Simulation summary

When Ta2HfC3 in #63 is calculated with PBEsol, the E_f is -0.8 eV per atom.
We ran LDA on Mo3WO8 in #187 (remark: doubtful: it includes the strain energy of another functional's geometry) and found that its E_f is -2.3 eV per atom.
When BiRbK2Cl6 in #225 is calculated with PET-MAD-S 1.6 (machine-learned potential), the E_f is -1.7 eV per atom.
We ran SevenNet-0 (machine-learned potential) on AlYO3 in #155 and found that its E_f is -3.1 eV per atom. Experiment gives AlYO3 (perovskite, Pnma) a formation enthalpy of -1813.4 kJ/mol, or -3.7589 eV/atom (298 K).
When Ga5InP6 in #8 is calculated with PBEsol (remark: doubtful: it includes the strain energy of another functional's geometry), the E_f is -0.4 eV per atom.
When GeSc2S2Te2 in R3m is calculated with LDA, the E_f is -0.6 eV per atom.
We ran PBEsol on Cu2BiS3 in P21/c and found that its E_f is -0.2 eV per atom.
We ran r2SCAN on Sn2Cs2Cl3Br3 in #47 (remark: doubtful: it includes the strain energy of another functional's geometry) and found that its E_f is -1.5 eV per atom.
We ran r2SCAN on GaIn2YN4 in #139 and found that its E_f is -0.4 eV per atom.
We ran PBE+U on KNaMn4O8 in Pmmn and found that its E_f is -2.0 eV per atom.
We ran PET-MAD-S 1.6+D3(BJ) (machine-learned potential) on Al3AsSb2 in #156 and found that its E_f is -0.3 eV per atom.
We ran LAK on w-BN in #186 and found that its E_f is -1.3 eV per atom. In experiments on it, the formation enthalpy is -262 kJ/mol (w-BN (wurtzitic), 298 K, derived from measured w-BN to h-BN transformation enthalpy, differential scanning calorimetry).